According to r2SCAN+rVV10, the (201) facet of Co7Fe3 in C2/m has an electron work function of 4.5 eV.
At the Meep, on r2SCAN+rVV10 with the gap of HSE06 level, ScSbSe3 in R3m shows a 193 nm extinction ratio as a wire-grid polarizer of 13.1 dB and a wire grid polarizer transmission (193 nm) of 27 %.